DFT-HSE06 predicts that a Ti_Ca center in orthorhombic Cu4MgCa2Si3 (C222) (1/6 substitution) has a density of states within about 0.4 eV of the Fermi level of 0.340 states/eV per atom. DFT-r2SCAN gives triclinic Ir2Ca5SrO12 (P1) a mean distance from Sr to its 6 nearest neighbours of 2.453 Å.